We ran hybrid DFT (HSE06) on As on Ga's site near the interface of Al2O3 on In0.5Ga0.5As(110) (5.0 Å into the In0.5Ga0.5As from interface 2, the lower (110) face of In0.5Ga0.5As against Al2O3, at a site bonded to 4 As) (remark: one site in one model; this method missed its lab check) and found that its isotropic As-75 hyperfine coupling of the atom with the most spin (charge state +1) is 274.2 MHz.